Computed values

crystal, space group, functional, result, expt.
ZnSbAsO6, #102, r2SCAN+rVV10, crystallographic density D_x 6.40 g/cc; energy relative to competing phases 52 meV per atom; atomisation energy per atom 4.26 eV atom⁻¹, -
GaSeBr, #156, r2SCAN+D4, crystallographic density D_x 4.60 g/cc; energy relative to competing phases 14 meV per atom, GaSeBr (phase not stated): density 3.96 g/cm³
ScRbO2, #33, r2SCAN meta-GGA, crystallographic density D_x 3.48 g/cc; energy relative to competing phases 23 meV per atom; atomisation energy per atom 5.53 eV atom⁻¹, -
Mo7Sb8S14, #143, r2SCAN+rVV10, crystallographic density D_x 4.92 g/cc; energy relative to competing phases 43 meV per atom; atomisation energy per atom 4.38 eV atom⁻¹, -
KNiCr4S8, C2/m, r2SCAN meta-GGA, crystallographic density D_x 3.68 g/cc; energy relative to competing phases 26 meV per atom; atomisation energy per atom 4.09 eV atom⁻¹; DOS at E_F 0.15 per eV per atom, -
Ti4Ga2O9, #15, r2SCAN meta-GGA, crystallographic density D_x 4.20 g/cc; energy relative to competing phases 65 meV per atom; atomisation energy per atom 6.16 eV atom⁻¹, -
LiBaMgGaSiN4, I-4, r2SCAN+rVV10, crystallographic density D_x 4.78 g/cc; energy relative to competing phases 29 meV per atom; atomisation energy per atom 4.69 eV atom⁻¹, -
MgZrS3, R-3, r2SCAN+rVV10, crystallographic density D_x 3.36 g/cc; energy relative to competing phases 35 meV per atom; atomisation energy per atom 5.13 eV atom⁻¹, -